{"compound": "ZrIr5P", "space_group": "P4/mmm", "system": "sodium replacing zirconium (Na_{Zr}), substitution level 1/4", "method": "DFT-HSE06", "substitution energy [eV]": 6.51}